DFT results

[r2SCAN meta-GGA] AlN, technetium substituting for aluminum, charge 0: Bader charge of Al (one atom 4.6 Å from the defect's centre) = 2.40 e
[r2SCAN+rVV10] amorphous HfO2 with 6.7 OH per nm², reaction C4H9S* → C4H8 + S* + H* at a full inhibitor layer of butanethiol (bound by BuSH + OH* → C4H9S* + H2O; 3.3 per nm²), 1.19 nm² cell (remark: one patch of a glass that a learned potential made): Bader charge of the reacting O atom at the transition state = -1.31 e, Bader charge of the reacting S atom at the transition state = -1.02 e, Bader charge of the reacting H atom at the transition state = 0.46 e
[PBE0-D3(BJ)//ωB97X-D3(BJ)] gas-phase oxidative addition of HI to Rh(acac) to give RhH(acac)I, acac: acetylacetonate (remark: the same calculation in ωB97M-V missed its lab check on transition metals' reaction enthalpies; a ground state's spin is unsure): reaction enthalpy at 298 K = -194.8 kJ/mol
[PBEsol + transition-state theory with r2SCAN vibrations] Mo3Si in Pm-3n, cubic, stoichiometric crystal (remark: the same calculation in r2SCAN missed its lab check on diffusion in compounds; a lower path may exist): Arrhenius activation energy at 300 °C of the net-transport (not tracer) diffusivity of Si = 5.47 eV, log10 of the net-transport (not tracer) diffusivity of Si in cm²/s at 100 °C = -73.2, log10 of the net-transport (not tracer) diffusivity of Si in cm²/s at 300 °C = -47.4, log10 of the net-transport (not tracer) diffusivity of Si in cm²/s at 400 °C = -40.3
[r2SCAN meta-GGA] added Ru atom in a-Al2SiO5, charge -1, mean over cells' lowest sites (remark: this method missed its lab check; a learned potential made the glass): distance from Ru to its nearest atom = 2.11 Å
[RPBE//r2SCAN+rVV10] W(110) with a terrace F coverage of 3.5 nm⁻², etch step *WF3 + *F → WF4(g) (the W is an adatom, and takes F from the terrace), 1.13 nm² cell (remark: not checked against measurements): reaction energy (to the adsorbed products, before desorption) = 0.19 eV
[optB88-vdW//rev-vdW-DF2] decomposition of chemisorbed or physisorbed Hf(NH2)Br to surface-bound Hf(NH)Br and H on Hf/N-terminated HfN(100) (remark: this method puts whole depositions too far uphill; the program warned about an electronic state): reaction energy (each species adsorbed separately) = -0.45 eV
[dielectric-dependent range-separated hybrid r2SCAN] freestanding 2H-phase MoSe2 monolayer with two neighboring Se vacancies in the same Se plane (remark: such values missed their lab check): transition level above valence band (+1/0) = -0.07 eV, transition level below conduction band (+1/0) = 2.51 eV, transition level relative to the vacuum level (+1/0) = -6.06 eV, transition level above valence band (0/-1) = 1.61 eV, transition level below conduction band (0/-1) = 0.83 eV, transition level relative to the vacuum level (0/-1) = -4.38 eV
[rev-vdW-DF2] gaseous Si2Br6, from the crystal with space group C2/m, 1 formula unit per primitive cell: dipole moment = 0.00 D, lowest harmonic wavenumber = 16 cm-1, mean Si-Br bond length = 2.220 Å, mean Si-Si bond length = 2.344 Å
[RPBE on rescaled r2SCAN geometries] NTi in Fm-3m, cubic, freestanding 0.21-nm-thick (100)-oriented thin film, 1 atomic layer, 300 K, current along [011] (remark: not checked against measurements): ballistic conductance per width = 2.90 G₀/nm, ballistic conductance per cross-sectional area = 1.05 ×10¹⁵ S/m², ratio to the bulk's ballistic conductance per area = 0.855, ratio to the bulk's conductivity (at the same constant relaxation time) = 0.500, share of the ballistic conductance in the majority spin channel = 85 %
[rev-vdW-DF2] the reaction CoCp(CO)* → Co(Cp)* + CO* on Co/Si-terminated CoSi(100) (remark: this method puts whole depositions too far uphill): reaction energy (each species adsorbed separately) = -0.64 eV
[RPBE//rev-vdW-DF2] CF3CHO_ads on rhodium (211) (remark: the same calculation in rev-vdW-DF2 missed its lab check): adsorption energy (negative if bound) = -0.71 eV, formation energy (against H2O(g), CH4(g), HF(g) and H2(g)) = 4.60 eV